Simulation summary

Zr2PdNi2 intermetallic, (100)-oriented film, about 10 Å thick, orientation given in the ordered crystal's axes, with copper in place of the outermost nickel by DFT (PBEsol) => electron work function 3.66 eV
tantalum cobalt phosphide (Ta4CoP) (space group P4/mcc, No. 124), (101) face, d_slab = 3.8 Å by hybrid DFT (HSE06) => computed band gap 0.00 eV